Simulation summary

* hexagonal In1 Mg2 Pt1 (P6_3/mmc), (10-10) face: r2SCAN work function 3.8 eV
* hexagonal Hf2 Ta1 W3 (P6_3/mmc), (10-10) face: r2SCAN work function 4.0 eV
* cubic N3 O1 Ti3 (Pm-3m), (111) face: r²SCAN+rVV10 work function 3.1 eV
* ZrPt5Al (P4/mmm), (113) surface: r2SCAN work function 5.0 eV